Computed values

AuCu3In (space group Imma, orthorhombic), (001)-oriented surface, 19.1 Å thick layer
functional: r2SCAN meta-GGA
density of states N(E) averaged over approximately E_F ± 0.2 eV: 0.282 states/eV per atom

A15 Cr3Ge, point defect Ga_Cr, 1-in-24 replacement
functional: DFT (PBEsol)
energy of substitution: 1.51 eV

Ge7C (space group Imm2, orthorhombic), point defect Mn_Ge (site 5 of 7), 1-in-28 replacement
functional: r2SCAN0
remark: doubtful: the moment doesn't fit the electron count, so bands are partly filled on this k-mesh
theoretical HOMO-LUMO energy gap ΔE_HL: 0.000 eV
total magnetization of the cell: 3.5 μB
largest local spin magnetic moment μ_spin: 3.680 μB

Ni8Al (space group I4/mmm, tetragonal), (001)-oriented surface, 7.0 Å thick layer
functional: r2SCAN meta-GGA
remark: doubtful: it includes the strain energy of another functional's geometry
surface formation energy: 2.51 J m⁻²

Ga2Al2P3As (space group Cmm2), neutral Al-on-As antisite, 32-atom cell, from the pure elements
functional: MS-PBEl
remark: doubtful: it includes the strain energy of another functional's geometry
formation energy E_f: 3.74 eV

LaAg2Al2 (space group I4/mmm, tetragonal)
functional: SOGGA
density of states N(E) averaged over approximately E_F ± 0.2 eV: 0.626 states/eV per atom

Mg5RhAg (space group P4/mmm, tetragonal), point defect Ru_Rh, 1-in-4 replacement
functional: HSE06 hybrid DFT
energy of substitution: 1.59 eV

GaAlGe (space group F-43m, cubic), (110)-oriented surface, 4.4 Å thick layer
functional: DFT-LDA
work function Φ: 4.48 eV

ordered Ga0.4Al0.6P (space group R3m, rhombohedral), (11-20)-oriented surface, 3.9 Å thick layer
functional: DFT (PBEsol)
E_vac − E_CBM: 3.86 eV

Mn2Fe4PdNi5 (space group P2/m, monoclinic), point defect Cr_Mn, 1-in-4 replacement
functional: r2SCAN meta-GGA
remark: doubtful
density of states N(E) averaged over approximately E_F ± 0.4 eV: 0.636 states/eV per atom
electron spin polarization in an energy window around E_F: -50.94 %
total magnetization of the cell: 39.09 μB
largest local spin magnetic moment μ_spin: 3.776 μB

Zr3Ti3Sn2Si (space group P-62m, hexagonal)
functional: r2SCAN+D3(BJ)-ATM
density of states N(E) averaged over approximately E_F ± 0.4 eV: 0.556 states/eV per atom

trigonal K2SiH6, (11-20)-oriented surface, 5.3 Å thick layer
functional: r2SCAN meta-GGA
ionisation energy: 3.64 eV

PtPd12Bi3 (space group P4/mmm, tetragonal), point defect Pt_Bi (q = 0) (site 2 of 2), supercell of 32 atoms
functional: optB88-vdW
density of states N(E) averaged over approximately E_F ± 0.4 eV: 0.956 states/eV per atom

NbW2MoS8 (space group Pm, monoclinic), nanosheet, 2-layer slab
functional: r2SCAN+D3(BJ)
density of states N(E) averaged over approximately E_F ± 0.2 eV: 0.280 states/eV per atom

ScClI2 (space group C2/m, monoclinic)
functional: PET-OMat-S+D3(BJ) (machine-learned potential)
bulk modulus B_0: 13 GPa

La5Rh2Au (space group Fmmm, orthorhombic), point defect Ag_Rh, 1-in-8 replacement
functional: DFT (PBEsol)
density of states N(E) averaged over approximately E_F ± 0.4 eV: 1.093 states/eV per atom

Ca2AuBi (space group Fm-3m, cubic)
functional: DFT-LDA
remark: doubtful: it includes the strain energy of another functional's geometry
enthalpy of formation: -0.85 eV per atom

Cs2IrCl4Br2 (space group I4/mmm)
functional: DFT (PBEsol)
c13: 8.74 GPa
c33: 14.93 GPa
c44: 7.49 GPa
largest local spin magnetic moment μ_spin: 0.531 μB
ν_H: 0.283
polycrystalline longitudinal sound velocity: 2.059 km/s

U3O8 (space group Cmmm, orthorhombic), (100)-oriented surface, 10.4 Å thick layer
functional: SevenNet-l3i5 (machine-learned potential)
surface formation energy: 0.53 J m⁻²

CsCuZnSe2 (space group Cmme, orthorhombic), point defect Cu_i (q = 0), relative to the pure elements, supercell of 30 atoms
functional: r2SCAN meta-GGA
formation energy E_f: 1.99 eV

LaPd8In2 (space group P-1, triclinic), (010)-oriented surface, 12.3 Å thick layer
functional: DFT (PBEsol)
work function Φ: 4.65 eV

Ga2Al2PAs3 (space group Amm2, orthorhombic), point defect Cd_Al (next to 2 As and 2 P), 1-in-8 replacement
functional: WC
remark: doubtful: it includes the strain energy of another functional's geometry
energy of substitution: 1.54 eV

RuCoPbO6 (space group P312), neutral Pb interstitial, 27-atom cell
functional: PBEsol+DMFT
maximum dynamically screened moment of a d shell in the paramagnetic state: 1.754 μB
largest instantaneous d-shell magnetic moment: 2.273 μB

Zr2PdSi2 (space group P4/mbm), neutral Pd-on-Zr antisite, 40-atom cell, from the pure elements
functional: PET-MAD-S 1.6 (machine-learned potential)
formation energy E_f: 1.56 eV